{"compound": "reaction Al(C2H5)3* → Al(C2H5)2* + C2H5* on Al-terminated θ-CuAl2(001) precovered with 1.1 dmap per nm²", "system": "1.83 nm² cell, dmap: 1-dimethylamino-2-propoxide", "method": "r²SCAN+rVV10//rev-vdW-DF2", "remark": "the same calculation in rev-vdW-DF2 missed its lab check on clean surfaces' barriers; the saddle has no imaginary mode on a rigid slab; the saddle is mainly another motion than the bond's breaking; the clean surface's cell may differ in width", "change in apparent activation energy relative to the clean surface, both measured from the gas phase [eV]": 0.15}
{"compound": "CO2 adsorbed on CO-precovered Mo(110) with 10.7 CO per nm²", "system": "slab area 1.12 × 10⁻¹⁴ cm² per cell", "method": "rev-vdW-DF2", "remark": "this method missed its lab check on clean surfaces", "surface binding energy of the adsorbate, Eb (negative if bound) [eV]": -0.13}
{"compound": "amorphous Al2O3 with a surface fluorine density of 7.2 nm⁻²", "system": "F atom (bonded to Xe, and to Al of the surface) of intact adsorbed XeF2, coverage = 0.90/nm2", "method": "HSE06 ΔSCF on r²SCAN+rVV10 geometries", "remark": "not checked against measurements; one small patch, and a learned potential made the glass; the surface is metastable, as it has a lower form; at best metastable, as a reacted form is lower; less sure, as electrons probably drifted into a level that the hole pulls down", "F 1s binding energy shift relative to F bonded to Xe in gas-phase XeF2 [eV]": 1.45}
{"compound": "(2×1) Si(100) with one fluorine atom chemisorbed on each atom of the surface dimers", "system": "etch step (*Si)2(*SiF)Si• + NF3(g) → (*Si)2(*SiF)SiF + NF2(g) (the dangling bond taking F from NF3), simulation box with 1.18 nm² in-plane area", "method": "r²SCAN+rVV10", "final-state length of the newly formed Si–F bond [Å]": 1.60}
{"compound": "gas-phase dissociation InMe2(OSiH3) → InMe2 + SiH3O", "method": "CCSD(T)//ωB97X-D3(BJ)", "remark": "not checked against measurements", "ΔE_diss(0 K) [eV]": 4.42}
{"compound": "polar orthorhombic (Pca21) ZrO2 with Al on 6.25% of the cation sites and compensating vacancies on 1.56% of the O sites", "system": "(111) film, +1% biaxial strain, Zr30Al2O63 SQS cell, homogeneous polarization switching via Pbcm with O crossing the cation planes", "method": "r²SCAN+rVV10", "average anion displacement during polarization switching, measured against the cations [Å]": 0.803, "anion effective charge Z_eff averaged over its displacement [e]": -2.01}
{"compound": "S solute atom in the Σ7 (321)/[-111] symmetric tilt GB in face-centred cubic Ir", "system": "area per solute atom of 0.83 nm²", "method": "DFT-r2SCAN", "remark": "not checked against measurements", "free-surface segregation energy, ΔE_seg^FS, relative to substitutional solute in bulk Ir, with the solute where cleavage leaves it (negative = segregation favored) [eV]": -4.01}
{"compound": "bare TiN(100)", "system": "reaction Mo(PhEt)2 → Mo(PhEt)* + PhEt* (Mo(PhEt)2 = bis(ethylbenzene)molybdenum), 1.16 nm² cell, gas at 10 Pa", "method": "transition-state theory on optB88-vdW//r²SCAN+rVV10", "remark": "r2SCAN+rVV10 missed its lab check on sticking probabilities; from a constrained structure, not a true saddle; with estimated vibrations", "base-10 logarithm of the unimolecular rate constant from the adsorbed state in s⁻¹ at 250 °C": 2.1}